Computed values

compound & space group & system & functional & remark & result \\
\hline
monoclinic zirconium dioxide & P2$_1$/c & Cl$_{O}$–Al$_{Zr}$, charge +1, spin 1/2, on the O site with 3 Zr at a mean 2.09 Å, about C1 symmetry, nucleus: O with 3 Zr at 2.06 to 2.17 Å, 2.65 Å from the atom with the most spin & DD-PBE0 on HSE06 geometries & this charge is never the stable one & ¹⁷O isotropic hyperfine coupling constant -9.18 MHz; A$_{dip}$(¹⁷O) (A∥ = A$_{iso}$ + 2A_dip) -12.1 MHz; spin density integrated over the atom's Voronoi cell 0.071 electrons \\
m-hafnia & - & Nb$_{Hf}$–Ba$_{Hf}$, charge -2, spin 1/2, about C1 symmetry, nucleus: O with 3 Hf at 2.02 to 2.38 Å, 1 O at 2.32 Å and 1 Nb at 2.38 Å, 2.38 Å from the atom with the most spin & HSE & - & ¹⁷O isotropic hyperfine coupling constant -0.69 MHz; A$_{dip}$(¹⁷O) (A∥ = A$_{iso}$ + 2A_dip) -2.39 MHz; oxygen-17 quadrupole coupling constant (QCC) 1.65 MHz; electric field gradient asymmetry parameter 0.73; spin density integrated over the atom's Voronoi cell 0.023 electrons; p contribution to the site's PAW-sphere spin magnetisation 0.002 electrons \\